{"compound": "process e⁻ + GeF(OH) → GeF + OH⁻ (dissociative attachment, gas phase)", "method": "r²SCAN-D4//ωB97X-D3(BJ)", "remark": "not checked against measurements", "thermochemical threshold energy at 0 K [eV]": 2.94}
{"compound": "SeCl⁺ + NH2⁻ channel in the electron-impact ion-pair dissociation of gas-phase SeCl(NH2)", "method": "PBE0-D3(BJ)//ωB97X-D3(BJ)", "remark": "not checked against measurements", "thermochemical threshold energy at 0 K [eV]": 11.32}
{"compound": "Cl-loss channel forming Al(NH2)2⁻ in DEA to gaseous AlCl(NH2)2", "method": "CCSD(T)//ωB97X-D3(BJ)", "remark": "not checked against measurements", "thermochemical threshold energy at 0 K [eV]": 4.15}
{"compound": "gas-phase ion-pair formation e⁻ + nBuOH → CH3CH2CH2CHOH⁺ + H⁻ + e⁻", "system": "parent molecule: 1-butanol", "method": "B2GP-PLYP-D3(BJ)//ωB97X-D3(BJ)", "remark": "not checked against measurements", "thermochemical threshold energy at 0 K [eV]": 9.85}
{"compound": "electron-induced heterolytic cleavage TiCl3(NH3) → TiCl2(NH3)⁺ + Cl⁻ in the gas phase", "method": "ωB97M-V//ωB97X-D3(BJ)", "remark": "not checked against measurements", "thermochemical threshold energy at 0 K [eV]": 7.71}
{"compound": "formation of the CO⁺/Co(NO)(PH3)⁻ ion pair in electron collisions with free Co(CO)(NO)(PH3) molecules", "method": "ωB97M-V//ωB97X-D3(BJ)", "remark": "not checked against measurements; spin-contaminated", "thermochemical threshold energy at 0 K [eV]": 14.97}
{"compound": "gas-phase dissociative electron attachment e⁻ + HNEt2 → NHEt⁻ + C2H5", "system": "parent molecule: diethylamine", "method": "PBE0-D3(BJ)//ωB97X-D3(BJ)", "remark": "not checked against measurements", "thermochemical threshold energy at 0 K [eV]": 2.90}
{"compound": "gas-phase dissociative electron attachment e⁻ + AlMe2(CH2SiMe3) → AlMe2 + CH2SiMe3⁻", "method": "PBE0-D3(BJ)//ωB97X-D3(BJ)", "remark": "not checked against measurements", "thermochemical threshold energy at 0 K [eV]": 2.74}
{"compound": "gas-phase dissociative electron attachment e⁻ + SiCl2(OtBu) → SiCl(OtBu) + Cl⁻", "method": "r²SCAN-D4//ωB97X-D3(BJ)", "remark": "not checked against measurements", "thermochemical threshold energy at 0 K [eV]": -0.51}
{"compound": "gas-phase ion-pair formation e⁻ + SiEtCl → SiEt⁺ + Cl⁻ + e⁻", "method": "ωB97M-V//ωB97X-D3(BJ)", "remark": "not checked against measurements", "thermochemical threshold energy at 0 K [eV]": 7.63}
{"compound": "gas-phase dissociative electron attachment e⁻ + PH2(NHMe) → PH2 + NHMe⁻", "method": "CCSD(T)//ωB97X-D3(BJ)", "remark": "not checked against measurements", "thermochemical threshold energy at 0 K [eV]": 2.59}
{"compound": "gas-phase EI fragmentation C3F6 + e⁻ → [CF3CFCF]⁺ (rearrangement ion) + F + 2e⁻", "system": "parent molecule: hexafluoropropene", "method": "ωB97M-V//ωB97X-D3(BJ)", "thermochemical threshold energy at 0 K [eV]": 12.78}